First-principles data

α-cristobalite SiO2(101) with 4.9 single silanols per nm², band of the Si-O stretch of O bonded to Hf and Si (mixed with the bend of OH bonded to Hf and Si; one mode per cell) at the reacting site after the step O-HfCl2(OH)* + H2O → O-HfCl(OH)2* + HCl (earlier: HfCl4 binds at O-H and loses Cl as HCl, then H2O replaces the grafted group's Cl with OH, releasing HCl), 1.6 nm² cell by DFT-PBEsol (remark: such values missed their lab check in r2SCAN+rVV10; the product may have lower forms) → band position (harmonic approximation) 974 cm⁻¹
monoclinic HfO2 (P21/c), Br on O's site, charge 0, spin 1/2, on the O site with 3 Hf at a mean 2.08 Å, about C1 symmetry, nucleus: O with 4 Hf at 2.08 to 2.29 Å, 2.08 Å from the atom with the most spin by r2SCAN on HSE06 geometries → ¹⁷O NQCC -0.44 MHz, atomic spin population (Voronoi partitioning) 0.076 electrons